NaBaLaCl6 in P3, anion: Cl by r²SCAN+rVV10 -> ΔE_hydrolysis (to HCl) 0.17 eV per H₂O